Simulation summary

Calculations on gaseous AsF2Br (name: bromodifluoroarsine) with binary-encounter-Bethe (BEB) theory on G0W0 levels//ωB97X-D3(BJ) (remark: not checked against measurements) yield a total electron ionization cross section at 12 eV of 0.144 Å², a total electron ionization cross section at 15 eV of 1.11 Å², a total electron ionization cross section at 20 eV of 3.04 Å², a total electron ionization cross section at 30 eV of 6.00 Å², a total electron ionization cross section at 50 eV of 8.58 Å² and a total electron ionization cross section at 70 eV of 9.27 Å².
Calculations on gaseous TiF4(thf) (name: tetrafluoro(tetrahydrofuran)titanium) with binary-encounter-Bethe (BEB) theory on G0W0 levels//ωB97X-D3(BJ) (remark: not checked against measurements) yield a total electron ionization cross section at 12 eV of 0.0244 Å², a total electron ionization cross section at 15 eV of 0.725 Å², a total electron ionization cross section at 20 eV of 4.27 Å², a total electron ionization cross section at 30 eV of 10.5 Å², a total electron ionization cross section at 50 eV of 16.7 Å² and a total electron ionization cross section at 70 eV of 18.9 Å².
With binary-encounter-Bethe (BEB) theory on Hartree-Fock orbitals with an ωB97M-V threshold, we obtain for gaseous CrCl3 (name: chromium trichloride) (remark: not checked against measurements; its ionization threshold is unsure) a total electron ionization cross section at 12 eV of 0.140 Å² and a total electron ionization cross section at 15 eV of 1.17 Å².
With binary-encounter-Bethe (BEB) theory on G0W0 levels//ωB97X-D3(BJ), we obtain for gaseous (CH2SiCl2)2 (name: 1,1,3,3-tetrachloro-1,3-disilacyclobutane) (remark: not checked against measurements) a total electron ionization cross section at 12 eV of 0.283 Å², a total electron ionization cross section at 15 eV of 3.03 Å², a total electron ionization cross section at 20 eV of 9.06 Å², a total electron ionization cross section at 30 eV of 17.3 Å², a total electron ionization cross section at 50 eV of 23.5 Å² and a total electron ionization cross section at 70 eV of 24.5 Å².